Calculated properties

PBE0@PBE gives a (110) slab of ordered Mg0.5Cd0.5Te (space group No. 122) (thickness t = 6.9 Å) a calculated band gap of 3.31 eV.